{"formula": "Cu3AsSSe3", "sg": "Cm", "case": "Bi substituting for As, 1 in 4", "xc": "OFR2", "remark": "doubtful: it includes the strain energy of another functional's geometry", "substitutional energy [eV]": -0.15}
{"formula": "RuO2", "sg": "Pa-3", "case": "substitutional As on the Ru site (AsRu), on 1 of 8 sublattice sites", "xc": "r²SCAN", "substitutional energy [eV]": 1.21}
{"formula": "Pd2P", "sg": "P31m", "case": "substitutional Zn on the Pd site (ZnPd) (11-fold site), on 1 of 18 sublattice sites", "xc": "LDA", "remark": "doubtful: it includes the strain energy of another functional's geometry", "substitutional energy [eV]": 0.92}
{"formula": "HfZr3S4Se4", "sg": "P3", "case": "substitutional P on the S site (PS) (next to 1 Hf and 2 Zr), on 1 of 12 sublattice sites", "xc": "HSE06+D3(BJ)", "remark": "doubtful: it includes the strain energy of another functional's geometry", "substitutional energy [eV]": 3.04}